| compound | space group | method | result |
|---|---|---|---|
| orthorhombic SrLaGa3O7 | Cmm2 | HSE06 | theoretical band gap E_g 5.04 eV |
| hexagonal Mg2HgTe3 | P61 | r2SCAN | formation energy -0.76 eV per atom |